Formula & Case & Theory & Remark & Result \\
\hline
uncovered TiN(100) compared with amorphous SiO2 having an OH density of 4.1 nm⁻² & initial uptake of tris(cyclopentadienyl)lanthanum with no inhibitor, p_precursor = 10 Pa & transition-state theory on r2SCAN+rVV10 (no better than guessing on published processes) & this method missed its lab check on sticking probabilities; first steps on ideal surfaces, not a film's selectivity; one patch of a glass that a learned potential made; the limits are for a further step that takes 1 s or no time; the slab has a lower form; this approach missed its lab check on selectivity; uptake on TiN(100) may be too high & lower limit of log10 of the uptake rate on TiN(100) over that on SiO2 (150 °C) -2.3; lower limit of log10 of the uptake rate on TiN(100) over that on SiO2 (250 °C) -2.8; lower limit of log10 of the uptake rate on TiN(100) over that on SiO2 (350 °C) -3.1; upper limit of log10 of the uptake rate on TiN(100) over that on SiO2 (150 °C) 0.0; upper limit of log10 of the uptake rate on TiN(100) over that on SiO2 (250 °C) 0.0; upper limit of log10 of the uptake rate on TiN(100) over that on SiO2 (350 °C) 0.0 \\
bare W(110) & reaction HfCl4 → HfCl3* + Cl* at a full inhibitor layer of 1,2-ethanedithiol (bound by ethanedithiol → C2H5S2* + ½ H2; 3.4 per nm²), less one molecule per cell,, 1.48 nm² cell & r2SCAN+rVV10 & not checked against measurements & reaction energy (from the separated reactants to the adsorbed products) -2.27 eV \\
clean (100)-oriented TiN surface & tricarbonyl(1,3-cyclohexadiene)ruthenium adsorbed on a full inhibitor layer of trimethoxy(propyl)silane (bound by Si(nPr)(OMe)3 → SiC5H13O2* + CH3O*; 1.7 per nm²), less one molecule per cell,, surface cell area 1.78 nm² & rev-vdW-DF2//r2SCAN+rVV10 & not checked against measurements & molecular adsorption energy (negative if bound) -0.64 eV \\
monoclinic HfO2(001) after amination to coverages of 3.8 nm⁻² bridging NH2 and 3.8 nm⁻² bridging OH & reaction N-H* + MoO2Cl2 → N-MoO2Cl* + HCl, surface cell area 1.06 nm² & r2SCAN+rVV10 & the slab has a lower form & Bader charge of the reacting N atom at the transition state -1.48 e; Bader charge of the reacting H atom at the transition state 0.36 e; Bader charge of the reacting Mo atom at the transition state 2.65 e; Bader charge of the reacting Cl atom at the transition state -0.45 e \\
amorphous-like RuO2 layer on Ru(0001) with 3.8 surface OH per nm² (modelling Ru's native oxide) & reaction Hf(NEtMe)4 → C12H31HfN4* + H* (by C-H scission; Hf(NEtMe)4 = tetrakis(ethylmethylamido)hafnium), lateral cell area 1.57 nm², under 10 Pa of gas & transition-state theory on optB88-vdW//r2SCAN+rVV10 & r2SCAN+rVV10 missed its lab check on sticking probabilities; a lower, reacted state exists; a structure isn't fully relaxed; includes a change of the surface's moments; includes a rearrangement of the surface; its electronic state is in doubt; one patch of a glass that a learned potential made; the product can fall back, so it assumes a further step that takes 1 s & log10 of the net rate per site in s⁻¹, ignoring competing reactions (150 °C) 1.8; log10 of the net rate per site in s⁻¹, ignoring competing reactions (250 °C) 1.4; log10 of the net rate per site in s⁻¹, ignoring competing reactions (350 °C) 1.1; log10 of the net rate per site in s⁻¹, ignoring competing reactions (450 °C) -0.3 \\
amorphous SiO2 with 4.1 OH per nm² & reaction O-[C3H9Si]* + Ru(EtCp)(NC4H4) → O-Ru(NC4H4)* + [C3H9Si]EtCp (Ru(EtCp)(NC4H4) = (ethylcyclopentadienyl)(pyrrolyl)ruthenium) at a full inhibitor layer of (dimethylamino)trimethylsilane (bound by SiMe3(NMe2) + H* → SiC3H9* + C2H7N; 2.8 per nm²), less one molecule per cell,, 1.45 nm² cell, gas at 10 Pa & transition-state theory on ωB97M-V//r2SCAN+rVV10 & not checked against measurements; a higher saddle may lie on the way; from a constrained structure, not a true saddle; one patch of a glass that a learned potential made; the slab has a lower form; with estimated vibrations & log10 of the rate constant of the reaction from the adsorbed state in s⁻¹ (250 °C) -25.7 \\
hydroxylated m-ZrO2(-111) with 4.5 bridging OH/nm² & reaction O-H* + Zr(NMe2)4 → O-Zr(NMe2)3* + HNMe2 (Zr(NMe2)4 = tetrakis(dimethylamido)zirconium) at a full inhibitor layer of butanethiol (bound by BuSH + OH* → C4H9S* + H2O; 3.0 per nm²), lateral cell area 1.33 nm², under 10 Pa of gas & transition-state theory on HSE06-D3(BJ)//r2SCAN+rVV10 & not checked against measurements; an unconfirmed saddle; other bonds change too; the true top may be higher; with estimated vibrations & log10 of the net rate per site in s⁻¹, ignoring competing reactions (150 °C) 2.9; log10 of the net rate per site in s⁻¹, ignoring competing reactions (250 °C) 1.0; log10 of the net rate per site in s⁻¹, ignoring competing reactions (350 °C) -0.4 \\
H-terminated Ge(100)-(2×1), one H per surface dimer atom & reaction Ge-H* + MoOCl4 → Ge-MoOCl3* + HCl, surface cell area 1.28 nm² & HSE06-D3(BJ)//r2SCAN+rVV10 with a ωB97M-V cluster correction & not checked against measurements & reaction energy (from the separated reactants to the adsorbed products) -0.93 eV; reaction energy (from the separated reactants to the separated products) -0.66 eV; desorption energy of the gaseous product 0.27 eV \\
amorphous Si3N4 with 4.3 NH2 and 4.3 NH per nm² & reaction Si(NCO)4 → SiC4N4O4* (in which the surface's Si-N bond parts), 1.16 nm² cell & ωB97M-V//r2SCAN+rVV10 & not checked against measurements; its edge-sharing tetrahedra may be unusually reactive; one patch of a glass that a learned potential made; the reference surface relaxed to a lower form; the slab has a lower form; the surface rearranged as it relaxed & reaction energy (from the separated reactants to the adsorbed products) -2.02 eV \\
(0001) surface of wurtzite CoO bearing 5.7 bridging OH groups per square nanometre, representing cobalt native oxide & reaction Ru(tmm)(CO)3 → Ru(tmm)(CO)2* + CO (Ru(tmm)(CO)3 = tricarbonyl(trimethylenemethane)ruthenium) at a full inhibitor layer of aniline (bound by aniline + OH* → C6H6N* + H2O; 3.6 per nm²), less one molecule per cell,, lateral cell area 1.40 nm², under 10 Pa of gas & transition-state theory on rev-vdW-DF2//r2SCAN+rVV10 & not checked against measurements; from a constrained structure, not a true saddle; this method nearly closes the oxide's gap; with estimated vibrations & log10 of the rate constant of the reaction from the adsorbed state in s⁻¹ (250 °C) 1.9 \\
amorphous MoO3 with 4.1 OH per nm² (a model of molybdenum's native oxide), carrying the product of Ru(dmbd)(CO)3 → Ru(dmbd)(CO)2* + CO & reaction Ru(dmbd)(CO)2* + H2 → Ru(dmbd)(CO)2(H2) (which leaves the surface), lateral cell area 1.46 nm², under 10 Pa of gas & transition-state theory on rev-vdW-DF2//r2SCAN+rVV10 & not checked against measurements; a structure isn't fully relaxed; its electronic state is in doubt; one patch of a glass that a learned potential made; the precursor's own reaction is doubtful & Arrhenius activation energy of desorption of the gaseous product (250 °C) 0.63 eV; log10 of the rate constant of desorption of the gaseous product in s⁻¹ (250 °C) 10.4 \\
amorphous Al2O3 surface with an OH density of 7.2 nm⁻² & reaction O-H* + GaCl3 → O-GaCl2* + HCl at a full inhibitor layer of aniline (bound by aniline + OH* → C6H6N* + H2O; 4.5 per nm²), lateral cell area 1.11 nm², under 10 Pa of gas & transition-state theory on r2SCAN+rVV10 & not checked against measurements; from a constrained structure, not a true saddle; one patch of a glass that a learned potential made; the slab has a lower form; the top may be a constrained point on the way into the layer; with estimated vibrations & log10 of the net rate per site in s⁻¹, ignoring competing reactions (150 °C) -13.8; log10 of the net rate per site in s⁻¹, ignoring competing reactions (250 °C) -11.6; log10 of the net rate per site in s⁻¹, ignoring competing reactions (350 °C) -10.1 \\
bare Cu(111) surface & hydridodimethylaluminium adsorbed on a full inhibitor layer of aniline (bound by aniline → C6H6N* + ½ H2; 5.4 per nm²), less one molecule per cell,, surface cell area 1.48 nm² & transition-state theory on rev-vdW-DF2//r2SCAN+rVV10 & not checked against measurements; with estimated vibrations & Arrhenius activation energy of molecular desorption (250 °C) 0.44 eV; log10 of the rate constant of molecular desorption in s⁻¹ (150 °C) 11.0; log10 of the rate constant of molecular desorption in s⁻¹ (250 °C) 12.1; log10 of the rate constant of molecular desorption in s⁻¹ (350 °C) 12.7 \\
bare Co(0001) surface & bis(cyclopentadienyl)cobalt adsorbed on a full inhibitor layer of acetic acid (bound by AcOH → C2H3O2* + ½ H2; 6.8 per nm²), less one molecule per cell,, surface cell area 1.47 nm² & transition-state theory on optB88-vdW//r2SCAN+rVV10 & not checked against measurements; its electronic state is in doubt; the inhibitors move aside, over an unknown barrier; with estimated vibrations & Arrhenius activation energy of molecular desorption (250 °C) 0.79 eV; log10 of the rate constant of molecular desorption in s⁻¹ (150 °C) 7.0; log10 of the rate constant of molecular desorption in s⁻¹ (250 °C) 8.8; log10 of the rate constant of molecular desorption in s⁻¹ (350 °C) 10.0 \\
Si0.5Ge0.5(100) surface with each dimer's Si bearing OH and its Ge bearing H, on alternate sides of the dimer row & reaction O-[C3H9Si]* + HfCl4 → O-HfCl3* + [C3H9Si]Cl at a full inhibitor layer of (dimethylamino)trimethylsilane (bound by SiMe3(NMe2) + H* → SiC3H9* + C2H7N; 3.3 per nm²), surface cell area 1.22 nm² & optB88-vdW//r2SCAN+rVV10 & not checked against measurements; a higher saddle may lie on the way; one random arrangement of the alloy & transition-state energy (relative to the separated reactants) 2.26 eV; activation barrier (from the adsorbed state) 2.74 eV \\
bare Mo(110) & reaction MoO2Cl2 → MoO2Cl* + Cl* at a full inhibitor layer of CF3C2H4SH (bound by CF3C2H4SH → C3H4SF3* + ½ H2; 5.9 per nm²), less one molecule per cell,, 1.54 nm² cell & r2SCAN+rVV10 & not checked against measurements; the reference layer relaxed to a lower form & reaction energy (from the separated reactants to the adsorbed products) -2.77 eV \\